Computed values

Formula, Symmetry, Case, Functional, Remark, Result
Zr7HfC3N5, "Cm, #8", -, PBEsol, -, mean atomic volume 12.1 Å3/atom
ZnK4AsP, "R3m, #160", -, r2SCAN, -, mixing enthalpy with respect to R-3m K4ZnAs2 and R-3m K4ZnP2 0.792 meV/atom
AlSc3Ga2B2N8, "C2, #5", -, PBE, -, me* 3.01 m0
SnZrSiGeO8, "Pmmm, #47", -, rigid-ion Morse (force field), -, modulus of rigidity (Hill average) 115.9 GPa; Hill-averaged Young's modulus 303.1 GPa; frequency of the highest optical mode at Γ in the computed cell 1008 cm⁻¹; Voigt-Reuss-Hill Poisson ratio ν_VRH 0.308; longitudinal sound speed in the polycrystalline material 8.567 km s⁻¹; isotropic aggregate VS 4.515 km s⁻¹
KSbS2, C2/c, "(001) surface, 8.9 Å film", PBE, -, CBM depth below vacuum 3.20 eV
WTaS2Se2, "Pm, #6", "two-dimensional structure, 2-layer-thick film", PBE+D3(BJ), -, mean nearest-neighbor separation 2.468 angstrom; vertical distance between the top and bottom atoms 9.640 angstrom; mean spacing of neighbouring layers 6.173 angstrom
Na2Re2AsP, P4mm, "Te substituting for P, under +3% of biaxial strain in the (001) plane, 1 in 4", SCAN, doubtful: it includes the strain energy of another functional's geometry, energy of substitution 0.77 eV
niobium molybdenum telluride NbMoTe4, "P-6m2, #187", "neutral tellurium vacancy (next to 3 Nb), 24-atom simulation cell", rVV10, -, mean outward relaxation of the nearest neighbours around the defect 0.292 angstrom; largest host-atom relaxation distance 0.593 angstrom
Ga2PAs, Pmn21, "(100) surface, 3.9 Å film", MACE-MPA-0 (machine-learned potential), -, surface energy γ 0.59 J m-2
aluminum indium gallium antimonide AlIn3Ga2Sb6, "P1, #1", -, PBE, -, mean atomic volume 33.1 Å3/atom
Sn2Pb2Te3Se, "I4/mmm, #139", -, SCAN, doubtful: it includes the strain energy of another functional's geometry, formation energy from the elements -0.32 eV/atom
hafnium tantalum carbide HfTa2C3, "P2/m, #10", "substitutional niobium on the tantalum site (site 2 of 3), doped with 25% niobium", PBE, -, density of states N(E) averaged over approximately EF ± 0.4 eV 0.289 states/eV per atom
RhSn, P213, "(001) surface, 7.6 Å film", LDA, -, mean nearest-neighbor separation 2.611 angstrom; extent of the slab's atomic coordinates along the surface normal 6.029 angstrom; minimum distance between any two atoms 2.580 angstrom
bismuth tellurium iodide, "P3m1, #156", "two-dimensional structure, 1L nanosheet", PBE+D3(BJ), -, harmonic mean of the directional hole effective masses 0.788 m0
indium gallium aluminum nitride InGaAl4N6, "P3m1, #156", -, PBEsol, -, length of lattice vector a 3.186 angstrom; unit cell dimension c 15.56 angstrom
CsSeO4, "I41/amd, #141", "neutral selenium vacancy, 24-atom supercell, elemental reference states", PBEsol, doubtful, formation enthalpy 0.26 eV